[DFT-r2SCAN] amorphous InGaZnO4 generated with a cooling rate of 3 K/ps, In atom (bonded to 5 O; to 4 O without the defect; 2.59 Å from the defect) at interstitial H (charge -1; as a hydroxyl; nearest metals Ga at 2.4 Å, In at 2.5 Å, Zn at 2.6 Å, In at 2.6 Å and Ga at 3.5 Å) (remark: not checked against measurements; a learned potential made the glass; metals trap two of the electrons, and in HSE06 such forms are almost never as stable as charge +1; includes a lasting rearrangement of the glass; without the cell's charged background, about 0.2 eV higher per unit of positive charge; with the core hole its sign may differ): In 1s binding energy shift without final-state effects, relative to the In average in the defect-free film = -0.01 eV, initial-state In 1s core-level shift (CLS) from the same atom's binding energy in the pristine structure = 0.04 eV
[DFT-r2SCAN] amorphous multicomponent oxide with In, Ga and Zn cations in a mole ratio of 3:1:1, In atom (bonded to 6 O; 3.88 Å from the defect) at an O vacancy holding one H (charge +1; as H on metal; the missing O was bonded to 1 In and 3 Zn; nearest metals Zn at 2.0 Å, Zn at 2.1 Å, Zn at 2.4 Å, In at 2.5 Å and In at 3.0 Å) (remark: not checked against measurements; a learned potential made the glass; without the cell's charged background, about 0.2 eV higher per unit of positive charge; with the core hole its sign may differ): In 1s binding energy shift without final-state effects, relative to the In average in the defect-free film = -0.13 eV, initial-state In 1s core-level shift (CLS) from the same atom's binding energy in the pristine structure = 0.13 eV